DFT results

We ran DFT-r2SCAN on Ti2WIn (P4/mmm) and found that its bulk modulus B_0 is 145 GPa.